Computed values

Compound & Space group & Case & Method & Valence band maximum below the vacuum level [eV] & observed \\
\hline
magnesium oxide MgO & - & (100) face & r2SCAN & 5.44 & ionisation energy = 6.7 eV (rock-salt, (100) face) \\
HfSi31 & I-43m & (110) surface & r2SCAN & 5.21 & - \\
Sr2AuO2Br & R-3m & (10-14) surface & r2SCAN+rVV10 & 4.37 & - \\
Ba$_{2}$CuO$_{2}$Cl & R$\bar{3}$m, #166 & (10$\bar{1}$4) face & r2SCAN+rVV10 & 3.46 & - \\
BaGaSiH & P3m1 & (11-20) surface & r2SCAN+rVV10 & 3.64 & - \\
magnesium iron oxide Mg$_{26}$FeO$_{27}$ & Fm$\bar{3}$m, #225 & (110) face & r2SCAN & 2.26 & - \\